Calculated properties

| Compound | System | Functional | Remark | ¹H Fermi contact hyperfine coupling [MHz] | Principal value of A(¹H) with the smallest magnitude [MHz] | Principal value of A(¹H) with the second-largest magnitude [MHz] | ¹H hyperfine interaction along the principal axis of strongest coupling [MHz] |
|---|---|---|---|---|---|---|---|
| amorphous In-Ga-Zn oxide (In:Ga:Zn = 1:1:4) | H atom (neighbours Zn at 1.76 Å (which has 4 O), Zn at 1.88 Å (5 O); nearest O at 2.26 and 2.57 Å) at interstitial H (charge 0; as H on metal; nearest metals Zn at 1.8 Å, Zn at 1.9 Å, Zn at 2.9 Å, Zn at 2.9 Å and Ga at 3.2 Å) | LAK on r2SCAN geometries | a learned potential made the glass; this form is never the stable one in HSE06 | 799 | 797 | 799 | 800 |